- C10H4N2S2 (P-1): rVV10 frequency of the lowest Γ-point optical mode (negative values denote imaginary frequencies) 61.29 cm⁻¹
- Nb2TiWO8 (Cm, #8): PET-OMat-S (machine-learned potential) frequency of the lowest Γ-point optical mode (negative values denote imaginary frequencies) 102.5 cm⁻¹
- Sc5Pt4Si (P4/mmm): PET-OMat-S (machine-learned potential) frequency of the lowest Γ-point optical mode (negative values denote imaginary frequencies) 36.47 cm⁻¹
- GaNiCuTi (F-43m, #216): DFT-PBEsol frequency of the lowest Γ-point optical mode (negative values denote imaginary frequencies) 141.7 cm⁻¹